First-principles data

ABC-type thermal ALD of Rh on Rh(111) (A = [RhCl(CO)₂]2, B = NH₃, C = H₂), doses: 10 Pa for 2 s then 100 Pa for 10 s then 100 Pa for 10 s, with 5 s purges; a mean-field microkinetic model on RPBE//rev-vdW-DF2 (worse than guessing on published processes) (remark: this model missed its lab check; the model has no sink for the precursor's carbon, so any that stays limits growth; unlimited, CVD-like growth from an endless supply of gas); net areal density of Rh atoms added per cycle at 200 °C: 18 atoms/nm²; net areal density of Rh atoms added per cycle at 300 °C: 890 atoms/nm²; net areal density of Rh atoms added per cycle at 400 °C: 2700 atoms/nm²